- rearranged form of amorphous Si3N4 with F and NH, one impact of a neutral 25 eV He atom, incident along the normal, on a line that passes 1.77 Å from H 0.7 Å above the top and 1.30 Å from N at the top, slab at 0 K, at the moment of the greatest force on the projectile: HSE06 on r²SCAN geometries (remark: not checked against measurements; one trajectory, not a mean; a learned potential made the glass) PE vs. resting slab + distant projectile 13.75 eV
- fluorine-terminated silicon (100) in the 2×1 reconstruction (one F at each end of every dimer), one impact of a neutral 50 eV Ar atom, incident along the normal, on a line that passes 1.28 Å from F 1.5 Å above the top and 1.26 Å from Si at the top, slab at 0 K, at the moment of the greatest force on the projectile: PBEsol on r²SCAN geometries (remark: not checked against measurements; one trajectory, not a mean) PE vs. resting slab + distant projectile 18.30 eV
- hydroxylated (1̄11) surface of monoclinic HfO₂, with 2.3 terminal and 2.3 bridging OH per nm², after 4.6 OH per nm² have been exchanged for Cl, one impact of a neutral 25 eV Ar atom, incident along the normal, on a line that passes 0.71 Å from Cl 1.5 Å above the top and 0.86 Å from Hf 0.8 Å below the top, slab at 0 K, at the moment of the greatest force on the projectile: PBEsol on r²SCAN geometries (remark: not checked against measurements; one trajectory, not a mean) PE vs. resting slab + distant projectile 9.43 eV
- reconstructed amorphous SiO₂ with F, one impact of a neutral 50 eV Ar atom, incident along the normal, on a line that passes 0.81 Å from F at the top and 1.47 Å from Si 1.3 Å below the top, slab at 0 K, at the moment of the greatest force on the projectile: RPBE on r²SCAN geometries (remark: not checked against measurements; one trajectory, not a mean; a learned potential made the glass) PE vs. resting slab + distant projectile 14.16 eV